Computed values

AgCu in Pm-3m, on the lattice of PdCu | vdW-DF3-opt2 | density of states within about 0.2 eV of the Fermi level 0.289 states/eV per atom
cubic W3Ru in Fm-3m, constrained to the Nb3Ru lattice | r2SCAN+rVV10 | density of states within about 0.2 eV of the Fermi level 1.116 states/eV per atom | mean Fermi velocity 3.889 10⁵ m/s
Cr4Ga in I4/m | DFT (LDA) | density of states within about 0.2 eV of the Fermi level 0.714 states/eV per atom
cubic ScNi2 in Fd-3m | AM05 | density of states within about 0.2 eV of the Fermi level 0.724 states/eV per atom